According to rev-vdW-DF2//PBE0-D3(BJ), the gas-phase reaction Al(N(CH3)2)F2 → Al(CH3N)F2 + CH3 (remark: not checked against measurements) has an enthalpy of reaction at 298 K of 368.2 kJ mol⁻¹.

At the PW6B95-D3(BJ)//ωB97X-D3(BJ) level, the gas-phase ligand exchange Ni(CH2CHCH2)Cp + AlH3 → NiH(CH2CHCH2) + AlH2Cp (remark: not checked against measurements) shows a ΔH_rxn at 298 K of 108.7 kJ mol⁻¹.

According to ωB97M(2)//PBE0-D3(BJ), the gas-phase reaction Zr(nPr)(NMe2)3 → ZrH(NMe2)3 + propene (remark: not checked against measurements) has an enthalpy of reaction at 298 K of 106.0 kJ mol⁻¹.

According to PBE0-D3(BJ)//ωB97X-D3(BJ), the gas-phase reaction HfCpCl3 + Si(NH2)4 → Hf(NH2)Cl3 + Si(NH2)3(cyclo[CHCHCHCHCH]) (second reactant: a molecular model of an amino group; surface modeled: silicon nitride) (remark: not checked against measurements) has a ΔH_rxn at 298 K of 139.1 kJ mol⁻¹.

According to CCSD(T)//PBE0-D3(BJ), the gas-phase reaction WO2I2 → WOI2 + O (remark: not checked against measurements) has an enthalpy of reaction at 298 K of 675.4 kJ mol⁻¹.

At the r2SCAN-D4//PBE0-D3(BJ) level, the gas-phase reaction Mo((CH3)3CN)2Cl2 → Mo(CH3C(CH3)N)((CH3)3CN)Cl2 + CH3 (remark: not checked against measurements) shows an enthalpy of reaction at 298 K of 232.9 kJ mol⁻¹.

According to optB88-vdW//PBE0-D3(BJ), the gas-phase reaction MoF4 → MoF3 + F has an enthalpy of reaction at 298 K of 474.9 kJ mol⁻¹.

At the r2SCAN-D4//PBE0-D3(BJ) level, the gas-phase reaction SnCl3(OEt) → SnCl3(OH) + C2H4 (remark: not checked against measurements) shows an enthalpy of reaction at 298 K of 65.7 kJ mol⁻¹.

At the PW6B95-D3(BJ)//ωB97X-D3(BJ) level, the bimolecular gas-phase insertion step SiH₂ + VCl₄ → V(SiH₂Cl)Cl₃ (remark: the same calculation in ωB97M-V missed its lab check on transition metals' reaction enthalpies) shows a ΔH_rxn at 298 K of -218.6 kJ mol⁻¹.

At the ωB97M-V//PBE0-D3(BJ) level, the gas-phase reaction Y(OiPr)3 + H2O → Y(OH)(OiPr)2 + iPrOH (remark: not checked against measurements) shows an enthalpy of reaction at 298 K of 5.1 kJ mol⁻¹, a Gibbs free energy change of the reaction at 298 K and 1 bar of -2 kJ mol⁻¹, a Gibbs free energy change of the reaction at 500 K and 1 bar of -8 kJ mol⁻¹ and a Gibbs free energy change of the reaction at 700 K and 1 bar of -16 kJ mol⁻¹.

According to ωB97M-V//ωB97X-D3(BJ), the gas-phase reaction RuCp2 + Si(OH)4 → Ru(OSi(OH)3)Cp + CpH (second reactant: a molecular model of a silanol, in a model with no Si-H; surface modeled: silica) (remark: not checked against measurements; the new group bends back onto the metal, which a surface may not allow) has a ΔH_rxn at 298 K of 228.1 kJ mol⁻¹, a Gibbs free energy of reaction at 100 °C and 1 bar of 215.6 kJ mol⁻¹, a Gibbs free energy of reaction at 200 °C and 1 bar of 213.0 kJ mol⁻¹, a Gibbs free energy of reaction at 300 °C and 1 bar of 210.5 kJ mol⁻¹ and a Gibbs free energy of reaction at 400 °C and 1 bar of 208.3 kJ mol⁻¹.

At the PW6B95-D3(BJ)//ωB97X-D3(BJ) level, the vapor-phase oxidative addition (OA) step IrH(CO)₃ + SiH₄ → IrH₂(SiH₃)(CO)₃ (remark: the same calculation in ωB97M-V missed its lab check on transition metals' reaction enthalpies) shows a ΔH_rxn at 298 K of -96.4 kJ mol⁻¹.